First-principles data

crystal & system & functional & shortest Pt–Ge separation, defect charge 0 [Å] \\
\hline
Ge & Pt at an interstitial site & DFT (r2SCAN) & 2.45 \\